First-principles data

Crystal; Symmetry; Theory; V/N [A^3/atom]
YNi2F7; P21; r2SCAN+U; 11.7